BiSbSeTe2, 2D slab, two layers, turned 180°, Te over Se; optB86b-vdW (remark: doubtful); electron affinity χ: 4.5 eV
PtS2, 2D slab, two layers, turned 180°, S over S; LDA; calculated minimum vertical band gap: 1.399 eV